Simulation summary

We ran r2SCAN+rVV10 on orthorhombic Cs2TiS3 (space group Cmcm) and found that its average Bader charge of Cs is 0.81 e, its average Bader charge of Ti is 1.83 e and its average Bader charge of S is -1.15 e.
When tetragonal Ba2Pd4AgGa3 (space group P-4m2) is calculated with r2SCAN, the incompressibility is 77 GPa.
We ran r2SCAN+rVV10 on orthorhombic Cs2TlAs (space group Amm2) and found that its distance to the convex hull is 40 meV per atom, its atomization energy per atom is 2.18 eV atom⁻¹, its calculated density is 5.29 g cm⁻³ and its ΔHf (incl. SOC) is -0.451 eV atom⁻¹.
We ran r2SCAN on TlPuTeO6 (space group C2/m) and found that its magnetic moment per atom is 0.00 μB/atom.
We ran r2SCAN on cubic Ti3Bi (space group Pm-3n) and found that its incompressibility is 109 GPa.
When orthorhombic Y3Pt3Zn (space group Cmcm) is calculated with r2SCAN, the real dielectric function ε1(633 nm) is -7.5 and the imaginary relative permittivity (2nk) at 633 nm is 15.
We ran r2SCAN+rVV10 shifted to the HSE06 gap on Sr3SiAs4 (space group Pnma) and found that its long-wavelength refractive index is 3.32, its ε_inf is 11.0, its n(589 nm) is 4.74, its birefringence Δn at long wavelengths is 0.379, its double refraction for 589 nm light is 0.954 and its photon energy at which the direct absorption coefficient reaches 1 μm⁻¹ is 1.77 eV.
When rhombohedral erbium aluminum borate (space group R32) is calculated with HSE06 (remark: 4f levels left out), the calculated direct gap Eg^dir is 7.64 eV.
We ran r2SCAN+rVV10 on orthorhombic CeNpPO (space group Cmc21) and found that its formation enthalpy is -2.15 eV atom⁻¹.
When C12H18N2O3S (space group P-1) is calculated with r2SCAN+rVV10, the N 2p orbital occupancy per atom is 4.0, the occupied N 2p band centre relative to the VBM is -4.68 eV, the S 3p orbital occupancy per atom is 1.5 and the occupied S 3p band centre relative to the VBM is -6.83 eV.
When monoclinic La3CBr5 (space group C2/c) is calculated with r2SCAN+rVV10 shifted to the HSE06 gap, the long-wavelength refractive index is 2.20, the ε_inf is 4.85, the n(589 nm) is 2.33, the birefringence Δn at long wavelengths is 0.066, the double refraction for 589 nm light is 0.085 and the reciprocal dispersive power is 11.
When hexagonal BaPt2In (space group P63/mmc) is calculated with r2SCAN, the In 5p orbital occupancy per atom is 2.3 and the indium 5p band centre (filled states only, Fermi level at zero) is -3.12 eV.